First-principles data

compound & space group & system & measured & functional & remark & result \\
\hline
Sn$_2$HfGeN$_4$ & #8 & under uniaxial strain of +1% in the [010] direction & - & r2SCAN & - & energy relative to the unstrained cell 0.865 meV/atom; uniaxial stress, positive in tension 1.795 GPa \\
Sc$_2$ZnO$_4$ & #160 & - & - & MACE-MPA-0 (machine-learned potential) & - & shear modulus (Hill average) 55.48 GPa; Young's modulus (Hill average) 147.8 GPa; elastic constant C11 238.9 GPa; elastic constant C12 140.1 GPa; elastic constant C13 89.30 GPa; elastic constant C33 216.5 GPa \\
Ti$_2$HfMoC$_4$ & #10 & - & - & PBEsol & - & bulk modulus 284 GPa \\
Mg$_2$Pb$_2$SnS$_5$ & #160 & - & - & PET-MAD-S 1.6 (machine-learned potential) & - & lowest optical phonon at the zone centre (negative if imaginary) 35.55 cm⁻¹ \\
Ti$_2$N (dititanium nitride) & #164 & +3.6% [11$\bar{2}$0]/[1$\bar{1}$00] shear strain & - & WC & - & density of states within about 0.2 eV of the Fermi level 1.055 states/eV per atom; mean Fermi velocity 2.141 10⁵ m/s; energy relative to the unstrained cell 7.262 meV/atom; shear stress 5.497 GPa \\
Mg$_4$CuGa & #97 & - & - & PET-OMat-S (machine-learned potential) & - & energy of formation -0.12 eV/atom \\
bct silicon & #139 & under uniaxial strain of +1.5% in the [001] direction & unstrained Si (adamantine, Fd-3m): band gap 1.12 eV (300 K) & GLLB-SC & - & calculated band gap 0.47 eV \\
Y$_5$ScN$_4$ & #12 & - & - & r2SCAN+rVV10 & - & volume 17.5 Å³/atom \\
Mg$_4$STe$_2$Se & #6 & - & - & r2SCAN & - & volume 28.9 Å³/atom \\
TlAlPAs & #156 & - & - & r2SCAN+rVV10+SOC & doubtful: the gap is so narrow that the bands may be crossed or inverted & calculated band gap 0.02 eV \\
BaSrIr4Ge4 & Cmmm & - & - & MACE-MPA-0 (machine-learned potential) & without LO-TO splitting & top optical phonon 209 cm-1 \\
MgRuIn & Pmmm & - & - & HISS & - & density of states within about 0.2 eV of the Fermi level 0.384 states/eV per atom; mean Fermi velocity 7.096 10⁵ m/s; shear modulus (Hill average) 47.92 GPa; Young's modulus (Hill average) 124.0 GPa; Poisson's ratio (Hill average) 0.293; longitudinal speed of sound in a polycrystal 4.955 km/s \\